scalar-relativistic CCSD(T) run on an isolated pair of neutral Sc and Ga atoms, lowest electronic state found, relative to the separate atoms (remark: not checked against measurements) finished: interaction energy ΔE_int at 1.8 Å = 3.971 eV, interaction energy ΔE_int at 2 Å = 1.616 eV, interaction energy ΔE_int at 2.2 Å = 0.136 eV, interaction energy ΔE_int at 2.4 Å = -0.574 eV
r²SCAN run on amorphous oxide of In and Ga in the atomic ratio 1:1, O atom (bonded to 3 In; 2.89 Å from the defect) at interstitial H (charge -1; as a hydroxyl; nearest metals Ga at 2.5 Å, In at 2.6 Å, Ga at 2.8 Å, In at 3.2 Å and In at 3.3 Å) (remark: not checked against measurements; a learned potential made the glass; metals trap two of the electrons, and in HSE06 such forms are almost never as stable as charge +1; without the cell's charged background, about 0.2 eV higher per unit of positive charge; with the core hole its sign may differ) finished: ΔE_B(O 1s, initial state) with respect to the pristine-film O average = -0.67 eV, change in the atom's initial-state O 1s binding energy on introducing the defect = -0.05 eV
r2SCAN+rVV10//rev-vdW-DF2 run on Ti(N(CH3)2)3Cp adsorbed on Si-terminated C49-TiSi2(021) (axes a < c < b) (remark: the same calculation in rev-vdW-DF2 missed its lab check) finished: formation energy E_f with respect to Ti(N(CH3)2)3Cp(g) = -1.40 eV, ΔE_f [Ti(s), CH4(g), NH3(g), H2(g) reference] = 9.27 eV
r2SCAN ΔSCF on HSE06 geometries run on SiO2/Si3N4 interface, O atom (bonded to 2 Si at 1.59 to 1.61 Å with an angle of 134°; 4.1 Å from the defect's centre; 0.7 Å into the amorphous SiO2 from the interface) at an O vacancy (charge 0; 2.7 Å into the amorphous SiO2 from the interface) in a stack (remark: atoms' shifts narrowly missed their lab check; one small model of the interface) finished: E_B − ⟨E_B⟩ for O 1s (average taken inside the amorphous SiO2 without the defect) = -0.40 eV
r2SCAN+rVV10 run on Hf single atom on a free-standing 1H-MoS2 monolayer with a single O-for-S substitution in the top S layer, as adsorbed, incident from above finished: QTAIM charge of Hf = 1.72 e, Hirshfeld magnetic moment of Hf = 0.48 Bohr magnetons, total magnetic moment = 2 Bohr magnetons, shortest Hf-O distance = 1.88 Å, shortest Hf-S distance = 2.48 Å, shortest Hf-Mo distance = 2.65 Å
rev-vdW-DF2 run on CH3C(CH2)CH3(ads) on Mo(111) (remark: this method missed its lab check on binding energies) finished: ΔG of adsorption at 200 °C and a pressure of 10 Pa, harmonic adsorbate model = -0.13 eV, ΔG of adsorption at 300 °C and a pressure of 10 Pa, harmonic adsorbate model = 0.14 eV, ΔG of adsorption at 400 °C and a pressure of 10 Pa, harmonic adsorbate model = 0.40 eV
DD-PBE0 on r2SCAN geometries run on added In atom in a-Si2N2O, charge state +1, E_F at midgap, averaged over the lowest-energy site of each cell (remark: not checked against measurements; a learned potential made the glass) finished: solution energy relative to an isolated In atom = -1.07 eV
ωB97M-V/SMD//B3LYP-D4 run on aqueous reaction in which HF breaks the Ge-Ge bond of the Ge model cluster GeH(GeH3)F-GeH3, 3 additional explicit water molecules, 1 M etchant, associative mechanism (remark: this method missed its lab check) finished: relative electronic energy of the product complex (separated reactants set to zero) = -36.1 kJ/mol
LDA run on Zn and Zr co-doped wurtzite AlN (8.33% and 8.33% of cation sites, respectively), zero stress, one Al40Zn4Zr4N48 SQS supercell, coherent switching path through the planar layered-hexagonal structure (remark: the same calculation in r2SCAN+rVV10 missed its lab check; real films switch at far lower fields) finished: ideal coercive field from the steepest point of the switching energy profile, forward = 21.3 MV/cm, intrinsic E_c from the steepest slope of the path (backward) = 21.3 MV/cm
rev-vdW-DF2 run on Pt substituting for one Si atom at a depth of 0.4 Å in Si-terminated ZrSi2(021), axes c < a < b, Pt relaxes off the site (remark: this method missed its lab check on pure metals) finished: E_f(Pt_Si) with respect to solid Pt and Si = -1.07 eV, energy of the impurity at this site relative to the same kind of site 5.3 Å deep (negative means more stable here) = -1.02 eV
r2SCAN+rVV10//rev-vdW-DF2 run on surface reaction Ni(PF3)4_ads → Ni(PF3)3_ads + PF3_ads on NiSi2(111), Si termination (remark: the same calculation in rev-vdW-DF2 missed its lab check; only an estimate, as no saddle converged) finished: energy barrier for the surface reaction from the adsorbed initial state = 1.50 eV, transition-state energy referenced to the vapor-phase reactant = 0.92 eV
scalar-relativistic r2SCAN run on free pair of neutral germanium and antimony atoms, most stable electronic state found within the spin-unrestricted approach finished: spin-squared expectation value ⟨S²⟩ at 0.3 Å = 0.75, spin-squared expectation value ⟨S²⟩ at 0.35 Å = 0.75, spin-squared expectation value ⟨S²⟩ at 0.4 Å = 3.76, spin-squared expectation value ⟨S²⟩ at 0.45 Å = 3.76, spin-squared expectation value ⟨S²⟩ at 0.5 Å = 3.75, spin-squared expectation value ⟨S²⟩ at 0.6 Å = 1.29
rev-vdW-DF2 run on clean TiO2 anatase (101), ordered monolayer of the sulfonic acid C4H10O3S (R-SO3H → RSO3* + H*, R = butyl, H* on a surface anion), packing density 2.58 molecules/nm², 1 per supercell finished: number of gauche dihedrals in the tail chains = 0 per cell, ⟨N_bonds⟩ (molecule–surface) = 2 per molecule, average adsorbate–substrate bond length d(O–Ti) = 2.09 Å
ωB97M-V//ωB97X-D3(BJ) run on the gas-phase dissociation Ru(allyl)2(cod)⁺ → Ru(allyl)(cod) + allyl⁺, cod: 1,5-cyclooctadiene (remark: not checked against measurements) finished: dissociation energy D_0 = 3.67 eV
r2SCAN+rVV10 run on bare (110) face of tungsten, reaction Hf(NMe2)4 → C8H23HfN4* + H* (by C-H scission; Hf(NMe2)4 = tetrakis(dimethylamido)hafnium) at a full inhibitor layer of isopropanol (bound by iPrOH → C3H7O* + ½ H2; 4.0 per nm²), cell footprint 1.48 nm² (remark: not checked against measurements) finished: TS energy relative to separated reactants = 0.68 eV, activation barrier from the adsorbed state = 1.42 eV, E_TS(inhibited) − E_TS(uninhibited), each at its best site = 4.30 eV
optB88-vdW//rev-vdW-DF2 run on *AlH(CH3)Br → *Al(CH3)Br + *H on Al3Ti(110) (Al-terminated) (remark: the same calculation in rev-vdW-DF2 missed its lab check) finished: energy barrier for the surface reaction from the adsorbed initial state = 0.21 eV, transition-state energy referenced to the vapor-phase reactant = -1.60 eV
HSE06-D3(BJ)//r2SCAN+rVV10 run on SiO2(101) surface (α-cristobalite) bearing 4.9 OH/nm² as single silanols, reaction Mg-O-H* + HfCl4 → Mg-O-HfCl3* + HCl (next cycle's ligand exchange; following O-H* + MgCp2 → O-Mg(C5H5)* + CpH and then O-Mg(C5H5)* + H2O → O-Mg(OH)* + CpH; the grafted Mg is bonded to two O and one OH of the surface), cell cross-section 1.63 nm² parallel to the surface (remark: not checked against measurements; other bonds change too; the reference surface relaxed to a lower form) finished: binding energy before reaction (negative if bound) = -2.30 eV, energy change on going from the separated reactants to the separated products = -0.18 eV, reaction energy excluding product desorption (separated reactants to adsorbed products) = -0.68 eV, desorption energy E_des (gaseous product) = 0.50 eV
HSE06 on r2SCAN geometries run on amorphous 2:2:1 indium-gallium-zinc oxide, O atom (bonded to 3 In at 2.08 to 2.14 Å), defect-free, melt-quenched sample 5 (remark: such values missed their lab check; a learned potential made the glass) finished: ¹⁷O quadrupolar coupling constant C_Q = 6.45 MHz
TASK on r2SCAN geometries run on cubic cadmium telluride (CdTe) (F-43m), (111) intrinsic stacking fault, 2% in-plane biaxial tension (strain), periodic images 52 Å apart (remark: not checked against measurements) finished: computed E_g without the fault = 1.793 eV
DD-PBE0 on HSE06 geometries run on monoclinic IGZO (InGaZnO4) (P2/m), V_Zn-H_i associate, S = 1/2 center in charge state 0, symmetry close to C1, host with ordered rows of Ga and Zn (remark: this charge is never the stable one) finished: summed spin population Σρ(Ga) = -0.01 electrons, summed spin population Σρ(H) = 0.00 electrons, summed spin population Σρ(In) = 0.00 electrons, summed spin population Σρ(O) = 1.02 electrons, summed spin population Σρ(Zn) = 0.00 electrons
r²SCAN run on Cl occupying the oxygen site in amorphous 1:3:6 In-Ga-Zn oxide, mean value over the sites (remark: a learned potential made the glass; not checked against measurements; some of its traps are shallow in r2SCAN, and may ionise in a larger cell) finished: charge-state transition level (+/-) under the CBM = -0.58 eV
r2SCAN+rVV10 run on one Ru atom on free-standing pristine monolayer 1H-MoS2, at 2% biaxial tension, at the transition state for passing through finished: E_def(sheet) = 6.15 eV
r²SCAN run on rutile tin dioxide (P42/mnm), C_O center, charge +2, C1 symmetry, local vibrational mode: the 2nd highest of 3, mainly a stretch of O-C (remark: its lab check passed, but had no case like this) finished: harmonic isotopic shift Δν relative to ¹²C on ¹³C labeling of the defect's C atom = -31.7 cm^-1, ¹⁶O → ¹⁸O isotope shift of the harmonic frequency for an O atom 1.31 Å from the defect C atom = -23.3 cm^-1
rev-vdW-DF2 run on surface reaction SiHF3* → SiHF2* + F* on the Ni-terminated δ-Ni2Si(100) surface (axes b < a < c) (remark: this method missed its lab check; it probably has a faster way to split) finished: energy barrier for the surface reaction from the adsorbed initial state = 0.78 eV, transition-state energy referenced to the vapor-phase reactant = -0.27 eV
r²SCAN run on Al (Fm-3m), Si-N pair (Si on Al's site and interstitial N), 108-site supercell, 4.37 Å apart, sharing 1 host neighbour, N beside 4 Al finished: minimum N-Al distance = 1.85 Å
CCSD(T)//ωB97X-D3(BJ) run on gas-phase dissociative ionization e⁻ + SnH(vinyl) → Sn(vinyl)⁺ + H + 2 e⁻ (remark: not checked against measurements) finished: 0 K thermochemical threshold energy = 9.36 eV
ωB97M-V//ωB97X-D3(BJ) run on gas-phase dissociation RhCp → Rh + Cp (remark: not checked against measurements; a ground state's spin is unsure; an atom's spin-orbit lowering may be too small) finished: D_0 = 3.30 eV
transition-state theory on HSE06-D3(BJ)//r2SCAN+rVV10 run on hydroxylated (-111) surface of monoclinic ZrO2, with 4.5 bridging OH groups per nm², reaction MoCl5 → MoCl4* + Cl* at a full inhibitor layer of butylphosphonic acid (bound by BuPO3H2 + OH* → PC4H10O3* + H2O; 4.5 per nm²), less one molecule per cell,, 1.33 nm² surface unit cell, gas-phase pressure of 10 Pa (remark: not checked against measurements; an unconfirmed saddle; the reference layer relaxed to a lower form; with estimated vibrations) finished: log10 of the rate constant from the adsorbed state in s⁻¹ at 400 °C = 2.1
PBEsol (partly with r2SCAN force constants) + T-matrix and Boltzmann transport run on C (Fd-3m), Cu on C's site, charge -1, 2 unpaired electrons, no free-carrier scattering, 1e20 defects/cm³ (remark: the same calculation in r2SCAN missed its lab check on dopants that give free carriers; leaves out scattering by the defect's spin or reorientation; rough, as its spin state depends on the k-points) finished: average phonon-defect scattering rate at 4 THz due to force-constant changes only = 3.9 ns⁻¹, average phonon-defect scattering rate at 6 THz due to force-constant changes only = 35 ns⁻¹, average phonon-defect scattering rate at 8 THz due to force-constant changes only = 230 ns⁻¹, average phonon-defect scattering rate at 12 THz due to force-constant changes only = 220 ns⁻¹, average phonon-defect scattering rate at 16 THz due to force-constant changes only = 180 ns⁻¹, average phonon-defect scattering rate at 24 THz due to force-constant changes only = 99 ns⁻¹
r2SCAN on HSE06 geometries run on monoclinic HfO2 (P21/c), interstitial C, charge +3, spin 1/2, about C1 symmetry, nucleus: O with 1 C at 1.35 Å and 3 Hf at 2.23 to 2.41 Å, 1.35 Å from the atom with the most spin (remark: this charge is never the stable one) finished: quadrupolar coupling constant χ of oxygen-17 = -7.78 MHz, local spin population from Voronoi analysis = 0.087 electrons
harmonic transition-state theory on rev-vdW-DF2 run on step from cyclo[C(C(CH2)(CH3))CHCHC(CH2)CHCH]* and O* (initial state) to cyclo[C(C(CH)(CH3))CHCHC(CH2)CHCH]* and OH* (final state) on the Ru(0001) facet (remark: this method missed its lab check on barriers) finished: 200 °C forward rate constant per site at unit coverages, log10(k/s⁻¹) = -2.2, 300 °C forward rate constant per site at unit coverages, log10(k/s⁻¹) = 0.5, 400 °C forward rate constant per site at unit coverages, log10(k/s⁻¹) = 2.4, log10(k_rev/s⁻¹) at 300 °C, per site at unit coverages = 4.3
r2SCAN+rVV10 run on short-circuited SrIrO3/PbZr0.5Ti0.5O3/SrIrO3 (001) capacitor with a tetragonal P4mm film and SrO-terminated electrodes, 17 cation planes thick, ending in (Zr,Ti)O2, ordered alloy, cubic perovskite SrIrO3 strained to fit the film, abrupt single-domain model, at the interface that the polarization points away from (remark: not checked against measurements) finished: density of atomic contacts across the interface between film-side O and electrode-side Sr = 25.2 per nm², minimum distance between O in the film and Sr in the electrode = 2.60 Å, mean interfacial bond length between film O and electrode Sr = 2.60 Å, density of atomic contacts across the interface between film-side Zr and electrode-side Sr = 12.6 per nm², minimum distance between Zr in the film and Sr in the electrode = 3.42 Å, mean interfacial bond length between film Zr and electrode Sr = 3.42 Å